First-principles data

According to r²SCAN, the (001) Au3 Mg1 Pd4 surface (space group I4/mmm, No. 139) (outermost layer 2 Pd, subsurface MgAu) has a work function of 5.0 eV. According to r²SCAN, the (101) Ni2 P2 Zr1 surface (space group I4/mmm, No. 139) (outermost layer Ni, subsurface P) has a work function of 4.6 eV. At the r²SCAN+rVV10 level, the (101) Bi2 Eu3 F4 S4 surface (space group I4/mmm, No. 139) (outermost layer F, subsurface Eu and S) shows a work function of 3.2 eV. At the r²SCAN level, the (110) FeSi-type ruthenium monosilicide surface (outermost layer Si, subsurface RuSi) shows a work function of 5.2 eV. According to r²SCAN+rVV10, the (100) Gd3 I3 Mn1 surface (space group P2₁/m, No. 11) (outermost layer I, subsurface I and Gd) has a work function of 3.6 eV. At the r²SCAN level, the (01-12) surface of CaHf4S8 (space group R-3m) (ending in 2 S over CaHf2) shows a work function of 3.7 eV. According to r²SCAN, the (101) Ir1 Rh3 Sb4 Sr2 surface (space group P4̄m2, No. 115) (outermost layer half a layer of Sr, subsurface RhSb) has a work function of 3.1 eV. According to r²SCAN, the (001) Ca2 Ge4 Mn1 Pt3 surface (space group P4̄m2, No. 115) (outermost layer half a layer of Ca, subsurface Pt) has a work function of 2.6 eV. According to r²SCAN, the (201) O10 Ru3 Sr2 surface (space group P1̄, No. 2) (outermost layer RuO₆ (out of Ru₂O₁₀), subsurface O) has a work function of 5.4 eV. According to r²SCAN, the (101) surface of Ti3Ge (space group I-4) (ending in Ti over Ti and Ti) has a work function of 3.5 eV. According to r²SCAN, the (011) Ge1 S2 Sc3 surface (space group Immm, No. 71) (outermost layer S, subsurface Sc and S) has a work function of 4.3 eV. At the r²SCAN level, the (111) Gd2 O7 V2 surface (space group Fd3̄m, No. 227) (outermost layer 3 O, subsurface O) shows a work function of 5.1 eV. At the r²SCAN level, the (001) Au1 Ca5 Zn2 surface (space group I4/mcm, No. 140) (outermost layer Au, subsurface 2 Ca) shows a work function of 3.3 eV. At the r²SCAN level, the (103) surface of Sc4In2O (space group I4/mmm) (ending in ScO over In) shows a work function of 3.3 eV. At the r²SCAN level, the (112̄1) La1 Mg1 Zn1 surface (space group P6̄2m, No. 189) (outermost layer half a layer of MgZn, subsurface La) shows a work function of 3.3 eV. According to r²SCAN, the (112̄0) Ni12 P7 Y2 surface (space group P6̄, No. 174) (outermost layer Y (out of Y₂P), subsurface NiP and P) has a work function of 3.6 eV.